one Se atom on free-standing graphene with a single C vacancy whose 3 rim atoms are replaced by N was studied in transition-state theory on HSE06-D3(BJ) on r2SCAN+rVV10 geometries (remark: not checked against measurements; bonds of the sheet break open; the atom probably desorbs more easily than it passes; rough, by a factor of ten or more; no tunnelling), where its base-10 logarithm of the through-sheet barrier-crossing rate in s⁻¹ (from the landing position, 25 °C) equals -51.4 and its base-10 logarithm of the through-sheet barrier-crossing rate in s⁻¹ (from the landing position, 400 °C) equals -16.1. Within transition-state theory on r2SCAN+rVV10, an isolated fluorine atom on freestanding graphene with a one-ring, six-atom nanopore whose 6 rim carbons are replaced by nitrogen (remark: not checked against measurements; rough, by a factor of ten or more; no tunnelling) is found to have a base-10 logarithm of the through-sheet barrier-crossing rate in s⁻¹ (from the landing position, 25 °C) of 0.0, a log10 A in s⁻¹, penetration from the landing site, 25 °C of 14.2, a base-10 logarithm of the through-sheet barrier-crossing rate in s⁻¹ (from the landing position, 400 °C) of 7.7 and a log10 A in s⁻¹, penetration from the landing site, 400 °C of 14.0.